DFT results

α-cristobalite SiO2(101) with 4.9 single silanols per nm², band of the Si-O stretch of OH bonded to Hf and Si (one mode per cell) at the reacting site after the step O-HfCl3* + MeOH → O-HfCl2(OMe)* + HCl (earlier: HfCl4 binds at O-H and loses Cl as HCl), 1.6 nm² cell
functional: r²SCAN+rVV10
remark: such values missed their lab check in r2SCAN+rVV10; the product may have lower forms
harmonic normal-mode frequency: 839 cm^-1
harmonic vibrational frequency upon H-to-D isotopic substitution: 851 cm^-1